Computed values

At the r2SCAN+rVV10 level, tetragonal germanium dioxide (100) covered by tetragonal Ta2Ni (211) (remark: this method failed a lab check: work of separation) shows an ideal work of separation (W_sep) of 4.49 J/m2. According to r2SCAN+rVV10, tetragonal tin(IV) fluoride (001) covered by rhombohedral PtCoO2 (0001) (remark: this method failed a lab check: work of separation) has an ideal work of separation (W_sep) of 1.35 J/m2. According to r2SCAN+rVV10, monoclinic zirconia (111) covered by monoclinic tantalum oxynitride (111), fit 2 has an ideal work of separation (W_sep) of 3.44 J/m2, a shortest nearest-neighbour distance across the interface of 2.03 angstrom and an interface dipole barrier of 0.413 eV. At the r2SCAN+rVV10 level, Pnma SnSe(100) on Pnma BaCu2Se2(101), fit 2 shows an ideal work of separation (W_sep) of 0.563 J/m2, a shortest nearest-neighbour distance across the interface of 2.41 angstrom and an interface dipole barrier of -0.681 eV. At the r2SCAN+rVV10 level, C2/m TaSb2(001) on P21/c HfO2(11-1) (remark: this method failed a lab check: work of separation) shows an ideal work of separation (W_sep) of 1.53 J/m2. At the r2SCAN+rVV10 level, tetragonal platinum(II) sulfide (101) covered by cubic barium telluride (100) shows an ideal work of separation (W_sep) of 0.979 J/m2, a shortest nearest-neighbour distance across the interface of 2.73 angstrom and an interface dipole barrier of -1.83 eV. According to r2SCAN+rVV10, Ti-terminated titanium silicon carbide (0001) covered by molybdenum (110) has a separation work of 4.92 J/m2, an interfacial work of adhesion (bounded above by 2γ of the metal) of 4.92 J/m2, a Young's contact angle of 62.6 deg and an interfacial separation of 2.44 angstrom. At the r2SCAN+rVV10 level, Amm2 KNbO3(100) on Pm-3m BaSnO3(100) shows an ideal work of separation (W_sep) of 1.18 J/m2, a shortest nearest-neighbour distance across the interface of 2.07 angstrom and an interface dipole barrier of -2.23 eV. At the r2SCAN+rVV10 level, Fm-3m NaF(100) on P213 RuSi(110), fit 2 shows an ideal work of separation (W_sep) of 0.455 J/m2, a shortest nearest-neighbour distance across the interface of 1.71 angstrom and an interface dipole barrier of -2.14 eV. At the r2SCAN+rVV10 level, monoclinic gallium oxide (100) covered by cubic beryllium telluride (110) shows an ideal work of separation (W_sep) of 0.478 J/m2, a shortest nearest-neighbour distance across the interface of 1.59 angstrom and an interface dipole barrier of 0.934 eV. At the r2SCAN+rVV10 level, monoclinic ditellurium pentoxide (001) covered by cubic aluminum (111) (remark: this method failed a lab check: work of separation) shows an ideal work of separation (W_sep) of 3.00 J/m2. According to r2SCAN+rVV10, rhombohedral copper indium oxide (01-12) covered by tetragonal lutetium phosphate (100) has an ideal work of separation (W_sep) of 1.29 J/m2, a shortest nearest-neighbour distance across the interface of 2.29 angstrom and an interface dipole barrier of 0.551 eV. According to r2SCAN+rVV10, rhombohedral Sr3P2O8 (0001) covered by rhombohedral Ba3P2O8 (0001) has an ideal work of separation (W_sep) of 1.38 J/m2, a shortest nearest-neighbour distance across the interface of 2.75 angstrom and an interface dipole barrier of -0.385 eV. According to r2SCAN+rVV10, cubic potassium hexachloroplatinate (100) covered by cubic potassium chloride (100) has an ideal work of separation (W_sep) of 0.158 J/m2, a shortest nearest-neighbour distance across the interface of 3.22 angstrom and an interface dipole barrier of 0.122 eV. At the r2SCAN+rVV10 level, cubic hafnium oxide (111) covered by trigonal tin disulfide (0001), fit 2 shows an ideal work of separation (W_sep) of 0.297 J/m2, a shortest nearest-neighbour distance across the interface of 3.03 angstrom and an interface dipole barrier of -0.0601 eV. According to r2SCAN+rVV10, rhombohedral nickel subsulfide (10-11) covered by hexagonal magnesium (0001) has an ideal work of separation (W_sep) of 1.55 J/m2, a shortest nearest-neighbour distance across the interface of 2.43 angstrom and a contact potential Vc of -0.857 eV. At the r2SCAN+rVV10 level, F-43m ZnSe(100) on Pbam Bi2Al4O9(001), fit 3 shows an ideal work of separation (W_sep) of 0.724 J/m2, a shortest nearest-neighbour distance across the interface of 1.97 angstrom and an interface dipole barrier of 1.75 eV. According to r2SCAN+rVV10, hexagonal gallium nitride (10-10) covered by hexagonal titanium (10-10) (remark: this method failed a lab check: work of separation) has an ideal work of separation (W_sep) of 3.33 J/m2. According to r2SCAN+rVV10, P-3m1 La2O3(0001) on P63/mmc InGaO3(10-12), fit 3 has an ideal work of separation (W_sep) of 1.43 J/m2, a shortest nearest-neighbour distance across the interface of 1.85 angstrom and an interface dipole barrier of -1.67 eV. At the r2SCAN+rVV10 level, Ti(0001) on YF3(001) (β-YF3 structure) (remark: this method failed a lab check: a work of adhesion's change between two substrates) shows a separation work of 1.47 J/m2, an interfacial work of adhesion (bounded above by 2γ of the metal) of 1.47 J/m2 and a Young's contact angle of 113 deg. According to r2SCAN+rVV10, P-3m1 SiTe2(0001) on P63/mmc BN(0001), fit 2 (remark: this method failed a lab check: work of separation) has an ideal work of separation (W_sep) of 0.312 J/m2. According to r2SCAN+rVV10, cubic magnesium sulfide (100) covered by trigonal magnesium bromide (0001) has an ideal work of separation (W_sep) of 0.210 J/m2, a shortest nearest-neighbour distance across the interface of 3.58 angstrom and an interface dipole barrier of -0.0931 eV. According to r2SCAN+rVV10, rhombohedral copper aluminum oxide (01-12) covered by cubic TiPtGe (110) has an ideal work of separation (W_sep) of 1.90 J/m2, a shortest nearest-neighbour distance across the interface of 1.96 angstrom and an interface dipole barrier of 0.271 eV. According to r2SCAN+rVV10, orthorhombic strontium stannate (010) covered by orthorhombic cobalt monoboride (110), fit 4 (remark: this method failed a lab check: work of separation) has an ideal work of separation (W_sep) of 2.67 J/m2. At the r2SCAN+rVV10 level, Fm-3m Pt(111) on Fm-3m Ag(111) shows an ideal work of separation (W_sep) of 3.06 J/m2, a shortest nearest-neighbour distance across the interface of 2.65 angstrom and a contact potential Vc of 1.35 eV. At the r2SCAN+rVV10 level, Imma Zn2SnO4(100) [spinel (110)] on I4/mmm La2O2Te(103) shows an ideal work of separation (W_sep) of 1.42 J/m2, a shortest nearest-neighbour distance across the interface of 2.37 angstrom and an interface dipole barrier of 0.462 eV. According to r2SCAN+rVV10, monoclinic Ag2SiS3 (001) covered by cubic sodium fluoride (100) has an ideal work of separation (W_sep) of 0.318 J/m2, a shortest nearest-neighbour distance across the interface of 2.42 angstrom and an interface dipole barrier of -0.655 eV. According to r2SCAN+rVV10, I41/amd TiO2(112) on P63mc GaN(11-20) has an ideal work of separation (W_sep) of 2.08 J/m2, a shortest nearest-neighbour distance across the interface of 1.85 angstrom and an interface dipole barrier of 0.838 eV. According to r2SCAN+rVV10, hexagonal boron nitride (0001) covered by cubic calcium fluoride (111) has an ideal work of separation (W_sep) of 0.279 J/m2, a shortest nearest-neighbour distance across the interface of 2.92 angstrom and an interface dipole barrier of 0.312 eV. At the r2SCAN+rVV10 level, cubic rubidium oxide (110) covered by tetragonal Ti5Si4 (101), fit 2 (remark: this method failed a lab check: work of separation) shows an ideal work of separation (W_sep) of 1.45 J/m2. According to r2SCAN+rVV10, cubic potassium bromide (100) covered by cubic lanthanum tristannide (110), fit 2 (remark: this method failed a lab check: work of separation) has an ideal work of separation (W_sep) of 0.398 J/m2. At the r2SCAN+rVV10 level, hexagonal aluminum nitride (10-10) covered by cubic molybdenum (110), fit 2 (remark: this method failed a lab check: work of separation) shows an ideal work of separation (W_sep) of 2.95 J/m2.